Calculated properties

Within GGA-PBEsol, rhombohedral Hg$_2$STe (R3m, rhombohedral) (remark: without LO-TO splitting) is found to have a highest Γ-point phonon frequency of 239 1/cm.
MnCo2Al3 (P4/mmm) was studied in MS-B86bl (remark: doubtful: it includes the strain energy of another functional's geometry), where its formation energy equals -0.52 eV per atom.
rhombohedral Au$_3$LiNaKP$_2$ (R3m, rhombohedral) was studied in PET-MAD-S 1.6+D3(BJ) (machine-learned potential), where its average volume per atom equals 21.7 Å³ per atom.
orthorhombic Co$_4$Zr$_3$Hf (Pmmm, orthorhombic) was studied in GGA-PBEsol, where its density of electronic states g(E) within roughly 0.2 eV on either side of the Fermi level equals 1.109 states/eV per atom, its DOS spin polarization near E$_F$ equals -12.59 %, its largest local spin magnetic moment μ$_{spin}$ equals 0.554 μ_B, its magnetocrystalline anisotropy energy (positive for an easy axis) equals 0.002 meV/atom, its E$_{MCA}$/V (easy axis positive) equals 0.022 MJ/m³ and its μ$_{orb}$ of the most magnetic element equals 0.024 μ_B.